Computed values

r2SCAN meta-GGA predicts that NiCu6Sn (Pmma) has a magnetic moment of 0.00 μ_B/atom.